Task: estimate the DFT-r2SCAN result for the 193Ir Mössbauer spectrum of CaScIr (P4/nmm).
Answer: Ir quadrupole splitting 0.36 mm/s, Ir-site V_zz 2.32 ×10²¹ V/m² and EFG asymmetry parameter η at the Ir site 0.00

Q: What does r2SCAN with spin–orbit coupling give for VFe4Al3 (P4/mmm)?
A: The magnetic anisotropy constant K is 0.52 MJ/m³ and the magneto-crystalline anisotropy energy E_MCA is 0.077 meV per magnetic atom.

Q: What does DFT-r2SCAN give for the 193Ir Mössbauer spectrum of Ni4IrPd (P4/mmm)?
A: The Ir quadrupole splitting is 0.35 mm/s, the Ir-site V_zz is 2.25 ×10²¹ V/m² and the EFG asymmetry parameter η at the Ir site is 0.00.

Q: What does DFT-r2SCAN give for YIn(PO4)2 (I-4m2, tetragonal)?
A: The NLO coefficient d_powder is 0.05 pm/V, the d_max for E(2ω) ∥ E(ω) is 0.07 pm/V and the Miller's rule coefficient Δ is 0.004 pm/V.